Relaxed structures from a DFT study of interstitial H near the interface of HfO2 on Si(001)

They can include metastable forms and reference structures, such as a clean host or a free molecule. Learned potentials proposed many of the starting structures, and made any amorphous part.

A periodic cell (H5Hf39O90Si104, charge +1), relaxed in r2SCAN:
238
Lattice="10.8885 0 0 0 10.8885 0 -0.3885 -0.5417 31.6355" pbc="T T T"
O 1.344 9.368 0.153
O 1.192 4.158 0.286
Si 7.65 8.405 0.378
Si 0.168 10.491 0.386
Si 5.378 10.739 0.425
Si 2.409 3.084 0.535
Si 10.868 5.202 0.64
Si 7.458 3.205 0.72
Si 5.835 4.992 0.709
Si 2.405 8.234 0.671
Si 1.239 1.325 1.669
Si 9.34 9.492 1.687
Si 6.55 1.369 1.831
Si 9.309 4.039 1.921
Si 3.984 4.12 1.916
Si 6.703 6.812 1.882
Si 3.936 9.521 1.862
Si 1.143 6.765 1.95
Si 8.032 0.019 3.08
Si 10.732 2.615 3.137
Si 2.555 0.027 3.164
Si 5.287 8.142 3.208
Si 10.637 8.166 3.193
Si 5.226 2.674 3.274
Si 2.584 5.454 3.25
Si 8.055 5.488 3.28
Si 9.367 1.314 4.537
Si 1.193 4.032 4.52
Si 1.163 9.535 4.512
Si 6.66 9.572 4.475
Si 3.875 1.335 4.614
Si 6.648 4.071 4.558
Si 3.903 6.827 4.598
Si 9.385 6.813 4.641
Si 5.291 -0.021 5.906
Si 10.708 -0.031 5.922
Si 2.524 2.706 5.943
Si 8.005 2.687 5.902
Si 5.233 5.383 5.91
Si 10.769 5.422 5.925
Si 2.519 8.181 5.915
Si 8.009 8.251 5.872
Si 6.424 7.018 7.068
Si 9.43 4.004 7.244
Si 1.179 1.33 7.286
Si 6.647 1.331 7.286
Si 3.891 4.054 7.324
Si 1.216 6.781 7.308
Si 3.894 9.536 7.26
Si 9.357 9.517 7.324
H 7.557 6.34 7.948
Si 2.552 -0.01 8.628
Si 7.997 -0.014 8.679
Si 5.273 2.675 8.65
Si 10.748 2.681 8.665
Si 2.558 5.424 8.694
Si 10.724 8.132 8.66
Si 5.209 8.193 8.672
Si 8.238 5.215 8.84
Si 3.896 1.319 10.022
Si 9.374 1.35 10.025
Si 6.622 4.046 10.022
Si 3.933 6.774 10.049
Si 1.22 9.505 9.995
Si 6.624 9.498 10.029
Si 1.2 4.042 10.052
Si 9.434 6.774 10.105
Si -0.12 -0.008 11.351
Si 5.239 -0.039 11.392
Si 2.56 2.675 11.412
Si 8.037 2.739 11.373
Si 5.308 5.415 11.404
Si 7.95 8.086 11.382
Si 2.571 8.157 11.378
Si -0.115 5.398 11.463
Si 6.588 1.423 12.646
Si 9.367 9.495 12.6
Si 3.947 4.035 12.744
Si 1.203 1.324 12.807
Si 9.375 4.06 12.821
Si 6.635 6.731 12.833
Si 1.274 6.78 12.764
Si 3.891 9.488 12.802
Si 8 0.045 13.824
Si 10.698 8.15 13.978
Si 5.283 2.698 14.15
Si 2.669 5.417 14.125
Si 2.552 -0.028 14.206
Si -0.116 2.723 14.187
Si 8.006 5.37 14.229
Si 5.225 8.089 14.159
Si 6.69 9.598 15.164
Si 9.248 1.32 15.317
Si 9.476 6.769 15.43
Si 1.13 9.422 15.445
Si 1.319 4.094 15.529
Si 3.97 1.308 15.575
Si 6.604 4.023 15.626
Si 3.937 6.731 15.664
Si 8.114 8.343 16.45
Si 10.332 10.6 16.571
Si 0.347 5.868 16.733
Si 1.991 7.622 16.676
Si 5.556 -0.013 16.761
Si 7.691 2.292 16.808
Si 2.914 2.963 16.902
Si 5.15 5.206 17.121
O 9.185 9.483 17.202
O 6.643 1.107 17.335
O 6.967 7.65 17.325
O 4.032 4.023 17.569
O 10.586 0.432 18.026
H 8.396 2.834 17.994
O 4.997 9.891 17.959
H 2.167 8.055 18.079
O -0.006 5.414 18.237
O 2.349 2.318 18.288
O 5.739 5.757 18.543
Hf 5.972 8.001 19.048
Hf 9.227 10.234 19.316
O 7.718 8.983 19.399
Hf 0.994 1.4 19.473
O 1.667 10.293 19.537
O 3.905 7.886 19.574
Hf 3.67 9.999 19.707
O 10.572 2.841 19.786
O 8.573 6.15 19.839
O 8.083 0.903 19.879
O 4.33 1.059 19.928
O 5.976 3.015 20.023
Hf 10.109 4.86 19.98
Hf 3.945 3.167 20.217
O 10.116 8.742 20.299
Hf 6.829 4.955 20.449
O 2.481 4.553 20.485
O 5.488 9.72 20.613
O 8.503 3.778 20.665
O 10.484 0.378 20.787
Hf 6.246 0.89 20.771
O 6.518 7.131 20.754
O 2.088 1.968 21.074
O 4.814 5.058 21.055
Hf 3.332 6.613 21.136
Hf 8.388 7.851 21.172
Hf 9.205 2.01 21.388
O 0.35 5.281 21.545
Hf 0.856 9.578 21.478
O 1.52 7.646 21.577
O 2.947 10.071 21.634
O 7.626 9.902 21.877
O 7.301 1.944 22.179
O 4.057 2.873 22.246
Hf 1.66 3.811 22.288
O 4.415 7.67 22.325
O 9.138 6.348 22.409
O 6.901 4.944 22.496
O 5.244 0.461 22.64
O -0.224 2.829 22.56
Hf 3.2 0.867 22.747
Hf 5.7 9.109 22.747
O 10.179 8.738 22.843
O 3.036 5.435 22.932
Hf 0.16 6.769 22.999
Hf 5.02 4.529 23.226
O 7.42 7.971 23.244
O 1.068 -0.25 23.268
O 9.22 0.779 23.392
O 2.04 2.259 23.684
Hf 8.621 9.764 23.713
Hf 7.836 6.016 24.013
Hf 0.209 1.482 24.09
Hf 6.784 1.495 24.09
O 0.864 5.044 24.058
O 1.635 7.733 24.344
O 6.003 3.26 24.413
O 6.677 10.361 24.434
O 3.3 -0.252 24.492
O 5.725 6.001 24.509
O 4.97 8.595 24.746
O 9.933 6.663 24.835
Hf 2.619 5.996 24.944
O 3.666 4.241 25.086
O 8.548 4.427 25.205
Hf 1.658 9.582 25.261
O 0.25 2.864 25.541
O 5.123 1.344 25.574
O 8.875 9.624 25.701
O 0.729 0.404 25.799
O 8.001 1.521 25.758
Hf 10.515 4.807 25.762
O 7.65 7.048 25.842
Hf 4.793 10.281 25.883
Hf 5.672 7.261 26.092
Hf 4.38 2.997 26.403
O 1.409 5.657 26.541
O 3.658 6.836 26.488
Hf 9.408 7.777 26.567
O 0.355 8.708 26.739
Hf 7.792 3.301 26.834
O 3.064 9.485 26.781
O 5.931 4.201 26.893
O 6.237 9.209 27.043
Hf 8.015 -0.12 27.298
O 2.508 2.702 27.341
Hf 0.48 1.833 27.36
O 9.769 3.386 27.355
O 9.894 5.996 27.506
O 4.495 0.34 27.926
O 9.824 0.499 27.864
O 7.094 1.716 28.003
Hf 2.315 6.669 28.106
O 6.114 6.746 28.11
O 8.895 8.902 28.214
O 1.437 0.225 28.552
O 7.822 4.338 28.737
O 3.667 5.304 28.681
Hf -0.067 9.725 28.681
O 4.731 2.966 28.769
Hf 3.127 9.933 28.785
Hf 5.853 4.903 28.871
Hf 10.08 4.63 29.012
O 1.654 8.466 29
O 0.528 2.983 29.093
O 6.947 -0.424 29.183
Hf 2.504 3.632 29.15
O 1.191 5.374 29.184
Hf 6.391 8.497 29.159
Hf 5.635 1.178 29.262
O 4.418 8.494 29.275
O 7.503 7.379 30.494
O 10.206 10.247 30.513
O 4.453 0.015 30.665
O 2.779 2.444 30.742
O 5.359 4.889 30.796
H 7.296 2.324 30.884
O 9.762 5.124 30.914
H 2.67 7.005 31.16
O 6.114 9.052 31.607

A periodic cell (H5Hf39O90Si104, charge +1), relaxed in r2SCAN:
238
Lattice="10.8885 0 0 0 10.8885 0 -0.3885 -0.5417 31.6355" pbc="T T T"
O 1.317 9.343 0.145
O 1.184 4.143 0.279
Si 7.638 8.387 0.371
Si 0.153 10.479 0.377
Si 5.369 10.724 0.416
Si 2.404 3.073 0.527
Si 10.865 5.193 0.632
Si 7.451 3.182 0.718
Si 5.83 4.971 0.705
Si 2.388 8.218 0.657
Si 1.232 1.311 1.657
Si 9.327 9.478 1.678
Si 6.539 1.347 1.833
Si 3.92 9.505 1.844
Si 9.299 4.037 1.908
Si 3.976 4.104 1.913
Si 1.145 6.746 1.949
Si 6.695 6.794 1.879
Si 8.015 -0.016 3.086
Si 10.73 2.617 3.113
Si 2.551 0.015 3.153
Si 5.257 8.118 3.188
Si 10.63 8.152 3.176
Si 5.22 2.662 3.272
Si 2.587 5.441 3.256
Si 8.048 5.474 3.283
Si 9.345 1.331 4.501
Si 1.19 4.017 4.515
Si 1.163 9.51 4.495
Si 6.628 9.527 4.471
Si 3.869 1.317 4.608
Si 6.627 4.068 4.563
Si 3.91 6.803 4.609
Si 9.393 6.806 4.633
Si 5.284 -0.04 5.901
Si 10.738 0.018 5.86
Si 2.527 2.696 5.938
Si 8.003 2.694 5.894
Si 5.269 5.415 5.943
Si 10.751 5.39 5.92
Si 7.921 8.142 5.866
Si 2.527 8.174 5.913
Si 9.13 9.727 7.071
Si 1.174 1.339 7.293
Si 6.621 1.347 7.27
Si 3.916 4.038 7.303
Si 9.373 4.04 7.262
Si 1.267 6.71 7.284
Si 6.629 6.79 7.292
Si 3.922 9.495 7.265
H 9.971 8.689 7.925
Si 2.569 -0.025 8.606
Si 10.719 2.7 8.648
Si 8.018 5.412 8.602
Si 5.254 8.127 8.642
Si 7.945 0.015 8.699
Si 5.276 2.684 8.66
Si 2.594 5.379 8.7
Si 0.051 7.895 8.894
Si 3.898 1.31 10.014
Si 9.381 1.349 10.017
Si 1.193 4.022 10.045
Si 6.667 4.072 9.979
Si 3.952 6.762 10.046
Si 1.273 9.526 10.038
Si 6.602 9.466 10.024
Si 9.335 6.678 10.089
Si 5.236 -0.052 11.387
Si -0.132 -0.017 11.356
Si 2.555 2.657 11.406
Si 8.025 2.737 11.351
Si 5.318 5.383 11.387
Si 10.741 5.36 11.449
Si 2.594 8.128 11.398
Si 7.951 8.08 11.38
Si 6.587 1.416 12.631
Si 9.362 9.481 12.603
Si 3.946 4.02 12.733
Si 1.249 6.755 12.745
Si 1.203 1.309 12.808
Si 9.367 4.024 12.823
Si 6.631 6.711 12.822
Si 3.904 9.474 12.812
Si 7.991 0.034 13.817
Si 10.695 8.133 13.974
Si 5.279 2.682 14.14
Si 2.656 5.398 14.108
Si 2.551 -0.047 14.205
Si -0.119 2.7 14.191
Si 8.003 5.352 14.221
Si 5.232 8.067 14.161
Si 6.693 9.582 15.163
Si 9.242 1.299 15.316
Si 9.473 6.749 15.423
Si 1.128 9.403 15.443
Si 1.317 4.076 15.523
Si 3.97 1.292 15.569
Si 6.6 4.006 15.619
Si 3.928 6.709 15.651
Si 8.116 8.324 16.447
Si 10.33 10.581 16.569
Si 0.343 5.849 16.726
Si 1.989 7.602 16.671
Si 5.555 -0.028 16.757
Si 7.687 2.277 16.803
Si 2.913 2.945 16.896
Si 5.145 5.188 17.114
O 9.188 9.461 17.203
O 6.638 1.093 17.333
O 6.968 7.633 17.323
O 4.029 4.004 17.565
O 10.583 0.416 18.022
H 8.391 2.823 17.989
O 4.995 9.876 17.955
H 2.168 8.033 18.074
O -0.013 5.397 18.23
O 2.344 2.3 18.28
O 5.731 5.743 18.536
Hf 5.968 7.988 19.041
Hf 9.223 10.221 19.313
O 7.713 8.971 19.396
Hf 0.99 1.387 19.469
O 1.664 10.28 19.535
O 3.902 7.875 19.57
Hf 3.667 9.987 19.704
O 10.568 2.828 19.782
O 8.57 6.138 19.835
O 8.081 0.892 19.875
O 4.328 1.047 19.924
O 5.973 3.003 20.018
Hf 10.106 4.847 19.975
Hf 3.943 3.155 20.213
O 10.111 8.729 20.298
Hf 6.826 4.942 20.444
O 2.478 4.541 20.479
O 5.485 9.708 20.61
O 8.5 3.765 20.661
O 6.513 7.117 20.747
O 10.481 0.366 20.784
Hf 6.244 0.877 20.767
O 2.086 1.956 21.069
O 4.812 5.045 21.051
Hf 3.33 6.602 21.132
Hf 8.383 7.838 21.167
Hf 9.202 1.997 21.384
O 0.347 5.27 21.54
Hf 0.853 9.567 21.475
O 1.518 7.635 21.573
O 2.945 10.059 21.631
O 7.622 9.893 21.873
O 7.298 1.932 22.175
O 4.055 2.862 22.241
Hf 1.657 3.801 22.282
O 4.413 7.658 22.321
O 9.136 6.338 22.405
O 6.898 4.933 22.491
O 5.24 0.45 22.637
O -0.227 2.818 22.555
Hf 3.197 0.856 22.743
Hf 5.696 9.099 22.744
O 10.178 8.728 22.842
O 3.033 5.423 22.927
Hf 0.157 6.759 22.994
Hf 5.017 4.518 23.221
O 7.417 7.959 23.238
O 1.068 -0.258 23.262
O 9.218 0.768 23.388
O 2.037 2.25 23.679
Hf 8.618 9.753 23.708
Hf 7.834 6.005 24.009
Hf 0.206 1.472 24.085
Hf 6.78 1.484 24.086
O 0.861 5.035 24.053
O 1.633 7.723 24.339
O 5.999 3.249 24.41
O 6.674 10.35 24.43
O 3.298 -0.263 24.488
O 5.723 5.99 24.504
O 4.966 8.584 24.742
O 9.931 6.653 24.83
Hf 2.617 5.986 24.94
O 3.664 4.232 25.081
O 8.546 4.416 25.201
Hf 1.656 9.572 25.257
O 0.248 2.855 25.536
O 5.121 1.333 25.571
O 8.871 9.614 25.697
O 0.727 0.394 25.794
O 7.997 1.511 25.754
Hf 10.513 4.797 25.757
O 7.648 7.038 25.836
Hf 4.79 10.27 25.879
Hf 5.67 7.25 26.087
Hf 4.38 2.988 26.398
O 1.408 5.648 26.537
O 3.657 6.826 26.483
Hf 9.406 7.767 26.562
O 0.352 8.699 26.734
Hf 7.792 3.29 26.829
O 3.06 9.475 26.777
O 5.931 4.191 26.889
O 6.234 9.198 27.039
Hf 8.012 -0.131 27.294
O 2.506 2.693 27.335
O 9.767 3.376 27.35
Hf 0.478 1.824 27.355
O 9.892 5.987 27.501
O 4.493 0.329 27.921
O 9.821 0.49 27.858
O 7.093 1.704 28
Hf 2.317 6.662 28.102
O 6.113 6.734 28.105
O 8.892 8.892 28.209
O 1.434 0.216 28.548
O 7.821 4.326 28.734
O 3.667 5.295 28.677
Hf -0.069 9.716 28.675
O 4.729 2.956 28.763
Hf 3.125 9.925 28.782
Hf 5.852 4.891 28.867
Hf 10.08 4.621 29.006
O 1.65 8.458 28.997
O 0.527 2.974 29.088
Hf 2.503 3.623 29.143
O 6.942 -0.436 29.18
O 1.191 5.365 29.177
Hf 6.384 8.485 29.154
Hf 5.633 1.167 29.257
O 4.41 8.478 29.266
O 7.493 7.362 30.487
O 10.197 10.243 30.504
O 4.445 0 30.655
O 2.777 2.435 30.735
O 5.357 4.869 30.792
H 7.289 2.299 30.882
O 9.764 5.122 30.906
H 2.654 6.99 31.146
O 6.103 9.036 31.598

A periodic cell (H5Hf39O90Si104, net moment 1 μB), relaxed in r2SCAN:
238
Lattice="10.8885 0 0 0 10.8885 0 -0.3885 -0.5417 31.6355" pbc="T T T"
O 1.322 9.332 0.143
O 1.175 4.124 0.26
Si 7.624 8.354 0.364
Si 0.152 10.461 0.387
Si 5.348 10.689 0.41
Si 2.393 3.053 0.524
Si 10.853 5.167 0.636
Si 7.432 3.158 0.718
Si 5.816 4.952 0.709
Si 2.382 8.2 0.671
Si 1.226 1.293 1.665
Si 9.315 9.445 1.665
Si 6.524 1.313 1.821
Si 9.29 4.001 1.91
Si 3.96 4.085 1.91
Si 1.121 6.728 1.945
Si 6.68 6.773 1.882
Si 3.917 9.482 1.865
Si 10.713 2.578 3.128
Si 8 10.832 3.074
Si 2.54 -0.004 3.164
Si 2.561 5.421 3.242
Si 5.267 8.102 3.214
Si 10.616 8.133 3.183
Si 5.202 2.634 3.261
Si 8.037 5.448 3.279
Si 9.343 1.254 4.503
Si 1.176 3.997 4.514
Si 1.144 9.503 4.511
Si 6.656 9.495 4.509
Si 3.863 1.297 4.617
Si 6.611 4.038 4.551
Si 3.875 6.786 4.59
Si 9.371 6.784 4.635
Si 5.283 -0.064 5.906
Si 10.69 -0.056 5.917
Si 7.985 2.627 5.854
Si 2.512 2.681 5.94
Si 5.223 5.391 5.907
Si 10.746 5.386 5.914
Si 2.504 8.151 5.913
Si 7.986 8.153 5.929
Si 9.361 3.972 7.188
Si 6.565 6.798 7.217
Si 1.153 1.323 7.284
Si 6.63 1.306 7.28
Si 3.885 4.039 7.306
Si 1.191 6.755 7.305
Si 3.902 9.488 7.267
Si 9.341 9.489 7.315
Si 7.805 5.221 8.374
Si 2.564 -0.01 8.612
Si 5.257 2.662 8.65
Si 10.7 2.696 8.645
Si 5.247 8.126 8.642
Si 7.986 -0.033 8.674
Si 2.554 5.412 8.686
Si 10.768 8.18 8.656
H 8.796 6.066 9.28
Si 3.885 1.321 10.018
Si 9.361 1.347 10.016
Si 1.174 4.041 10.034
Si 6.619 4.042 9.984
Si 3.932 6.774 10.041
Si 1.247 9.53 9.996
Si 6.595 9.485 10.017
Si 9.642 7.045 10.345
Si -0.124 0.003 11.342
Si 8.031 2.758 11.344
Si 5.235 -0.032 11.383
Si 2.546 2.684 11.398
Si 5.309 5.407 11.379
Si 7.925 8.144 11.43
Si 2.576 8.157 11.373
Si -0.092 5.403 11.486
Si 6.589 1.443 12.63
Si 9.363 9.533 12.623
Si 3.946 4.042 12.734
Si 1.196 1.336 12.802
Si 9.37 4.064 12.809
Si 6.623 6.727 12.828
Si 1.292 6.783 12.776
Si 3.895 9.491 12.799
Si 8.003 0.097 13.837
Si 10.699 8.157 13.962
Si 5.278 2.703 14.136
Si 2.698 5.428 14.135
Si 2.549 -0.021 14.198
Si -0.114 2.741 14.187
Si 8.006 5.377 14.221
Si 5.231 8.097 14.161
Si 6.7 9.615 15.155
Si 9.252 1.355 15.339
Si 9.482 6.777 15.42
Si 1.127 9.428 15.437
Si 1.333 4.106 15.529
Si 3.972 1.313 15.571
Si 6.599 4.028 15.614
Si 3.951 6.744 15.679
Si 8.122 8.353 16.436
Si 10.336 -0.277 16.564
Si 0.352 5.878 16.726
Si 1.993 7.634 16.675
Si 5.563 -0.007 16.756
Si 7.684 2.312 16.818
Si 2.926 2.972 16.903
Si 5.159 5.211 17.121
O 9.187 9.495 17.204
O 6.641 1.117 17.344
O 6.985 7.658 17.327
O 4.045 4.026 17.591
O 10.598 0.431 18.029
H 8.356 2.872 18.015
O 5.009 9.895 17.964
H 2.156 8.071 18.08
O -0.005 5.424 18.235
O 2.366 2.329 18.3
O 5.76 5.757 18.546
Hf 5.983 8.004 19.037
Hf 9.233 10.235 19.311
O 7.724 8.985 19.406
Hf 1 1.402 19.465
O 1.677 10.298 19.542
O 3.916 7.888 19.575
Hf 3.681 10 19.703
O 10.578 2.843 19.784
O 8.582 6.154 19.845
O 8.089 0.903 19.881
O 4.331 1.063 19.932
O 5.977 3.015 20.029
Hf 10.118 4.863 19.973
Hf 3.943 3.171 20.197
O 10.122 8.746 20.302
Hf 6.834 4.96 20.443
O 2.483 4.559 20.482
O 5.494 9.729 20.619
O 8.508 3.78 20.659
O 10.49 0.381 20.786
Hf 6.249 0.902 20.77
O 6.524 7.135 20.752
O 4.818 5.063 21.049
O 2.088 1.97 21.073
Hf 3.34 6.619 21.134
Hf 8.391 7.854 21.172
Hf 9.213 2.013 21.383
O 0.354 5.282 21.545
Hf 0.864 9.583 21.476
O 1.526 7.649 21.576
O 2.957 10.071 21.634
O 7.634 9.901 21.883
O 7.312 1.945 22.181
O 4.051 2.884 22.235
Hf 1.67 3.813 22.284
O 4.423 7.671 22.326
O 9.145 6.352 22.414
O 6.905 4.946 22.493
O 5.249 0.474 22.641
O -0.219 2.831 22.558
Hf 3.205 0.873 22.74
Hf 5.706 9.114 22.747
O 10.189 8.741 22.849
O 3.04 5.439 22.931
Hf 0.167 6.771 22.999
Hf 5.021 4.531 23.218
O 7.424 7.968 23.245
O 1.077 -0.242 23.261
O 9.226 0.778 23.398
O 2.047 2.263 23.683
Hf 8.627 9.763 23.715
Hf 7.843 6.013 24.014
Hf 0.215 1.485 24.087
Hf 6.79 1.492 24.092
O 0.87 5.046 24.06
O 1.644 7.735 24.342
O 5.991 3.251 24.401
O 6.68 10.358 24.428
O 3.307 -0.246 24.49
O 5.733 5.997 24.509
O 4.972 8.595 24.748
O 9.941 6.661 24.837
Hf 2.624 5.997 24.949
O 3.67 4.245 25.088
O 8.553 4.423 25.212
Hf 1.663 9.583 25.262
O 0.257 2.866 25.54
O 5.135 1.339 25.59
O 8.867 9.62 25.705
O 0.73 0.405 25.794
O 8 1.515 25.764
Hf 10.523 4.809 25.766
O 7.658 7.047 25.839
Hf 4.788 10.277 25.89
Hf 5.681 7.26 26.09
Hf 4.388 2.997 26.403
O 1.419 5.666 26.549
O 3.668 6.838 26.487
Hf 9.415 7.775 26.569
O 0.353 8.715 26.727
Hf 7.805 3.289 26.844
O 3.058 9.492 26.781
O 5.945 4.186 26.894
O 6.233 9.199 27.047
Hf 8.016 -0.135 27.311
O 2.516 2.696 27.339
Hf 0.485 1.829 27.358
O 9.781 3.384 27.355
O 9.9 5.995 27.508
O 4.502 0.323 27.936
O 9.825 0.5 27.862
O 7.102 1.699 28.018
Hf 2.349 6.675 28.121
O 6.123 6.73 28.102
O 8.904 8.9 28.214
O 1.44 0.224 28.548
O 7.832 4.323 28.738
O 3.685 5.288 28.672
Hf -0.064 9.723 28.684
O 4.74 2.95 28.765
Hf 3.127 9.935 28.805
Hf 5.866 4.889 28.877
Hf 10.1 4.628 29.015
O 1.643 8.467 28.998
O 0.54 2.979 29.088
O 6.937 -0.449 29.191
Hf 2.516 3.622 29.151
O 1.21 5.372 29.184
O 4.37 8.426 29.225
Hf 6.355 8.475 29.169
Hf 5.642 1.164 29.275
O 7.471 7.33 30.473
O 10.206 10.24 30.51
O 4.417 -0.052 30.632
O 2.776 2.417 30.731
O 5.353 4.855 30.792
H 7.258 2.281 30.874
O 9.757 5.107 30.907
H 2.653 6.981 31.155
O 6.075 8.996 31.563

A periodic cell (H5Hf39O90Si104, net moment 1 μB), relaxed in r2SCAN:
238
Lattice="10.8885 0 0 0 10.8885 0 -0.3885 -0.5417 31.6355" pbc="T T T"
O 1.311 9.289 0.132
O 1.173 4.117 0.273
Si 7.626 8.365 0.374
Si 0.159 10.435 0.377
Si 5.354 10.7 0.421
Si 2.396 3.051 0.527
Si 10.857 5.167 0.643
Si 7.423 3.163 0.718
Si 5.802 4.956 0.703
Si 2.392 8.185 0.676
Si 1.234 1.265 1.637
Si 9.32 9.455 1.683
Si 6.527 1.322 1.84
Si 9.284 4.001 1.904
Si 3.959 4.086 1.92
Si 6.66 6.778 1.871
Si 3.918 9.485 1.868
Si 1.134 6.721 1.96
Si 8.006 -0.044 3.1
Si 10.704 2.533 3.081
Si 2.545 0 3.168
Si 5.265 8.107 3.225
Si 10.632 8.136 3.189
Si 5.206 2.646 3.277
Si 2.57 5.421 3.269
Si 8.014 5.451 3.261
Si 1.181 3.917 4.444
Si 9.345 1.277 4.533
Si 1.15 9.513 4.519
Si 6.66 9.498 4.524
Si 3.869 1.304 4.627
Si 6.613 4.051 4.572
Si 3.898 6.784 4.627
Si 9.335 6.802 4.604
Si 10.57 5.183 5.707
Si 5.308 -0.034 5.916
Si 10.697 -0.045 5.926
Si 2.514 2.683 5.949
Si 7.983 2.659 5.899
Si 2.573 8.223 5.912
Si 7.984 8.157 5.95
Si 5.266 5.409 5.958
H 0.678 6.001 6.612
Si 1.162 1.324 7.293
Si 6.637 1.328 7.3
Si 9.326 4.001 7.279
Si 3.89 4.052 7.311
Si 6.633 6.79 7.297
Si 3.944 9.527 7.284
Si 9.343 9.504 7.318
Si 1.498 7.089 7.637
Si 2.557 -0.015 8.627
Si 8.02 5.434 8.615
Si 7.996 -0.016 8.683
Si 5.275 2.695 8.66
Si 10.726 2.703 8.651
Si 5.27 8.14 8.653
Si 10.69 8.195 8.736
Si 2.625 5.415 8.764
Si 3.888 1.334 10.018
Si 9.372 1.364 10.027
Si 6.669 4.089 9.983
Si 9.355 6.756 10.041
Si 1.223 9.54 10.027
Si 6.614 9.496 10.032
Si 1.183 4.051 10.05
Si 3.983 6.79 10.085
Si -0.114 0.038 11.372
Si 5.232 -0.027 11.386
Si 2.553 2.693 11.411
Si 8.025 2.76 11.352
Si 5.353 5.41 11.414
Si 10.732 5.421 11.421
Si 7.958 8.1 11.378
Si 2.573 8.162 11.374
Si 6.589 1.437 12.633
Si 9.372 9.512 12.595
Si 3.955 4.049 12.738
Si 1.256 6.784 12.738
Si 1.207 1.357 12.827
Si 9.373 4.07 12.807
Si 6.655 6.744 12.842
Si 3.89 9.495 12.802
Si 7.999 0.059 13.814
Si 10.702 8.161 13.967
Si 5.283 2.705 14.144
Si 2.66 5.428 14.107
Si 2.555 -0.015 14.206
Si -0.116 2.751 14.195
Si 8.019 5.381 14.231
Si 5.231 8.098 14.155
Si 6.694 9.609 15.16
Si 9.246 1.335 15.312
Si 9.49 6.78 15.429
Si 1.131 9.433 15.438
Si 1.324 4.114 15.536
Si 3.974 1.316 15.578
Si 6.607 4.031 15.62
Si 3.935 6.739 15.653
Si 8.123 8.352 16.438
Si 10.335 -0.275 16.562
Si 0.359 5.89 16.739
Si 2 7.642 16.675
Si 5.563 -0.006 16.76
Si 7.69 2.301 16.804
Si 2.922 2.975 16.904
Si 5.154 5.213 17.114
O 9.188 9.497 17.205
O 6.645 1.115 17.346
O 6.986 7.657 17.329
O 4.042 4.028 17.587
O 10.593 0.44 18.025
H 8.39 2.847 17.993
O 5.011 9.894 17.967
H 2.183 8.087 18.074
O 0.002 5.435 18.247
O 2.363 2.335 18.302
O 5.746 5.766 18.541
Hf 5.98 8.006 19.035
Hf 9.231 10.238 19.308
O 7.721 8.989 19.405
Hf 0.996 1.404 19.463
O 1.673 10.301 19.54
O 3.913 7.891 19.578
Hf 3.677 10.002 19.702
O 10.576 2.847 19.786
O 8.577 6.156 19.842
O 8.086 0.905 19.882
O 4.328 1.065 19.931
O 5.974 3.018 20.026
Hf 10.115 4.867 19.976
Hf 3.939 3.173 20.194
O 10.119 8.749 20.3
Hf 6.83 4.963 20.44
O 2.481 4.561 20.482
O 5.49 9.732 20.621
O 8.503 3.782 20.657
O 10.488 0.384 20.785
Hf 6.247 0.904 20.768
O 6.52 7.138 20.751
O 4.815 5.065 21.048
O 2.085 1.971 21.072
Hf 3.338 6.62 21.133
Hf 8.388 7.856 21.17
Hf 9.21 2.016 21.381
O 0.352 5.283 21.547
Hf 0.86 9.584 21.474
O 1.522 7.651 21.575
O 2.953 10.074 21.633
O 7.63 9.902 21.883
O 7.309 1.948 22.18
O 4.048 2.885 22.233
Hf 1.667 3.813 22.284
O 4.42 7.673 22.327
O 9.142 6.352 22.411
O 6.902 4.948 22.491
O 5.248 0.476 22.641
O -0.221 2.831 22.559
Hf 3.204 0.875 22.739
Hf 5.704 9.115 22.746
O 10.185 8.741 22.847
O 3.038 5.439 22.93
Hf 0.165 6.772 22.998
Hf 5.019 4.532 23.217
O 7.421 7.969 23.245
O 1.073 -0.244 23.263
O 9.222 0.78 23.398
O 2.045 2.263 23.683
Hf 8.625 9.764 23.714
Hf 7.84 6.014 24.012
Hf 0.213 1.484 24.087
Hf 6.789 1.494 24.09
O 0.868 5.046 24.059
O 1.641 7.735 24.341
O 5.991 3.253 24.399
O 6.678 10.361 24.428
O 3.306 -0.245 24.488
O 5.73 5.998 24.508
O 4.972 8.596 24.748
O 9.938 6.66 24.835
Hf 2.622 5.997 24.945
O 3.669 4.245 25.088
O 8.551 4.423 25.209
Hf 1.664 9.584 25.259
O 0.255 2.865 25.54
O 5.134 1.341 25.589
O 8.869 9.621 25.703
O 0.731 0.404 25.795
O 7.999 1.517 25.764
Hf 10.521 4.808 25.764
O 7.655 7.046 25.839
Hf 4.79 10.28 25.889
Hf 5.678 7.261 26.09
Hf 4.386 2.998 26.403
O 1.416 5.663 26.544
O 3.665 6.84 26.484
Hf 9.412 7.774 26.566
O 0.354 8.71 26.727
Hf 7.804 3.291 26.843
O 3.06 9.493 26.78
O 5.945 4.19 26.892
O 6.236 9.203 27.045
Hf 8.015 -0.132 27.308
O 2.513 2.695 27.338
Hf 0.485 1.83 27.359
O 9.78 3.385 27.357
O 9.899 5.995 27.508
O 4.503 0.325 27.936
O 9.826 0.498 27.862
O 7.103 1.703 28.017
Hf 2.34 6.671 28.113
O 6.122 6.735 28.105
O 8.899 8.898 28.211
O 1.441 0.223 28.551
O 7.831 4.327 28.74
O 3.682 5.289 28.664
Hf -0.061 9.719 28.676
O 4.737 2.951 28.758
Hf 3.131 9.934 28.801
Hf 5.863 4.892 28.872
Hf 10.098 4.629 29.016
O 1.652 8.465 28.994
O 0.539 2.979 29.09
Hf 2.516 3.623 29.15
O 6.942 -0.442 29.189
O 1.209 5.371 29.183
O 4.389 8.446 29.241
Hf 6.37 8.48 29.17
Hf 5.643 1.168 29.276
O 7.479 7.342 30.484
O 10.205 10.216 30.503
O 4.428 -0.033 30.645
O 2.781 2.429 30.735
O 5.339 4.849 30.784
H 7.242 2.276 30.874
O 9.77 5.114 30.911
H 2.669 6.959 31.167
O 6.088 9.014 31.577
